We ran r2SCAN+rVV10 on Mg₆Ni₃CdZn₂Sb₃Te₆ (P3m1) and found that its theoretical electronic band gap is 0.00 eV.